With HSE06, we obtain for an O vacancy with added H near the interface of amorphous Al2O3 on amorphous InGaZnO4 (0.7 Å into the amorphous InGaZnO4 from interface 2) (remark: one site in one model; not checked against measurements) a binding energy (positive if bound) relative to a free H atom (charge +1 before and after) of 4.18 eV.

With r2SCAN, we obtain for Fe on Ga's site with added H near the interface of amorphous SiO2 on amorphous InGaZnO4 (model 2) (4.1 Å into the amorphous InGaZnO4 from interface 1) (remark: one site in one model; an unsure charge correction; not checked against measurements) a binding energy (positive if bound) relative to a free H atom (Fermi level at the VBM of amorphous InGaZnO4) of 4.79 eV.

Calculations on Hf_In + H near the interface of amorphous HfO2 on amorphous In3GaZn2O8 (3.1 Å deep in a-In3GaZn2O8, measured from interface 1) with HISS (remark: one site in one model; not checked against measurements) yield a binding energy (positive if bound) relative to a free H atom (Fermi level at the VBM of amorphous In3GaZn2O8) of 5.34 eV, a binding energy (positive if bound) relative to a free H atom (Fermi level at mid-gap of amorphous In3GaZn2O8) of 3.75 eV and a binding energy (positive if bound) relative to a free H atom (Fermi level at the CBM of amorphous In3GaZn2O8) of 2.15 eV.

With HSE06, we obtain for the N_O-H complex near the amorphous Al2O3/bixbyite In2O3(001) interface (depth into In2O3 (bixbyite) from interface 1: 0.1 Å) (remark: one site in one model; not checked against measurements) a binding energy (positive if bound) relative to a free H atom (charge 0 before and after) of 4.76 eV and a binding energy (positive if bound) relative to a free H atom (Fermi level at the CBM of bixbyite In2O3) of 4.23 eV.

Calculations on an O vacancy with added H near the interface of SiO2 on the polar faces of 4H-SiC (d = 0.9 Å into a-SiO2 from interface 1, 4H-SiC(0001) Si face / a-SiO2) with HISS (remark: one site in one model; not checked against measurements) yield a binding energy (positive if bound) relative to a free H atom (charge +1 before and after) of 4.12 eV, a binding energy (positive if bound) relative to a free H atom (Fermi level at the VBM of 4H-SiC) of 2.83 eV and a binding energy (positive if bound) relative to a free H atom (Fermi level at mid-gap of 4H-SiC) of 2.34 eV.

With HSE06, we obtain for W_In + H near the interface of amorphous Al2O3 on amorphous In3GaZn2O8 (0.3 Å deep in a-In3GaZn2O8, measured from interface 1) (remark: one site in one model; not checked against measurements) a binding energy (positive if bound) relative to a free H atom (charge +3 before and after) of 1.68 eV, a binding energy (positive if bound) relative to a free H atom (charge +2 before and after) of 2.52 eV, a binding energy (positive if bound) relative to a free H atom (Fermi level at the VBM of amorphous In3GaZn2O8) of 4.19 eV, a binding energy (positive if bound) relative to a free H atom (Fermi level at mid-gap of amorphous In3GaZn2O8) of 3.05 eV and a binding energy (positive if bound) relative to a free H atom (Fermi level at the CBM of amorphous In3GaZn2O8) of 1.92 eV.